Simulation summary

Q: What does r2SCAN+rVV10 give for Ca3MgS4 (P4/mmm)?
A: The formation energy per atom is -2.2 eV per atom.

Q: What does r2SCANh give for Pb7Sn8NbTe16 (No. 8)?
A: The calculated band gap is 0.5 eV.

Task: estimate the r2SCAN result for the (10-12) surface of W2GaC (P63/mmc).
Answer: electron work function 4.2 eV

Q: What does r2SCAN give for the (102) surface of Ba2Zn(PO4)2 (P21/c)?
A: The surface energy is 0.5 J m-2.